Computed values

With HSE06, we obtain for sinoite (Si$_2$N$_2$O) (shear strain of +2.4% between the [100] and [001] directions) a calculated band gap of 6.61 eV.